| compound | space group | method | calculated VBM–CBM gap [eV] |
|---|---|---|---|
| tetragonal GeMg2Sb4Si | I-4 | DD-r²SCANH | 1.11 |
| monoclinic As2Bi4OSe3 | Cm | HSE06 | 0.73 |